{"formula": "tetragonal Al4PtRh3 (110)", "sg": "P4/mmm", "case": "8.3 Å thick film", "xc": "PET-MAD-S 1.6 (machine-learned potential)", "γ_surf [J/m2]": 1.71}